First-principles data

We ran r2SCAN+rVV10 on a surface Mo atom (bonded to H and 10 Mo, and to C of the adsorbate; 0.1 Å above the adsorbate-free surface's top heavy atom; one of 2 alike) beside reacted C2H4 (split into C2H2 (on Mo) and 2 × H (on Mo)) on clean Mo(110) surface (at a coverage of 0.89/nm²) (remark: other products may be lower) and found that its bond length Mo-H is 1.94 Å, its shortest bond length Mo-Mo is 2.65 Å, its longest bond length Mo-Mo is 3.20 Å and its bond length Mo-C (to the adsorbate) is 2.27 Å.